formula & space group & case & theory & result & lab value \\
\hline
(2 1 1)-oriented Al2PdRu surface & P4/mmm, tetragonal & - & r2SCAN meta-GGA & γ_surf 2.21 J/m² & - \\
Na2Pd5P3 & C2/c & (201) surface & r2SCAN meta-GGA & electron work function 3.43 eV & - \\
AlGe3Mo2 & C2, monoclinic & - & r2SCAN, with independent particles & film k at 365 nm 2.29; refractive index n of the film at 365 nm 4.18 & - \\
B3GeK & R-3m, rhombohedral & - & r2SCAN meta-GGA & D_calc 3.57 g cm⁻³; decomposition energy ΔE_d (compound minus competing phases) 32 meV/atom; cohesion energy 4.75 eV atom⁻¹ & - \\
AlLiN16Si7W4 & R3m, rhombohedral & - & r2SCAN meta-GGA & D_calc 6.33 g cm⁻³; decomposition energy ΔE_d (compound minus competing phases) 22 meV/atom; cohesion energy 6.16 eV atom⁻¹ & - \\
As4Ba2Fe2OTi2 & I4/mmm, tetragonal & - & r2SCAN meta-GGA & magnetic moment 0.00 μB/atom & - \\
BaZrO3 & Pm-3m & (01-12) surface & r2SCAN meta-GGA & γ_surf 1.17 J/m² & - \\
hematite (Fe2O3) & - & - & r2SCAN+U & B_0 215 GPa & bulk modulus = 199 GPa (hematite, isothermal, pressure derivative assumed 4, powder XRD) \\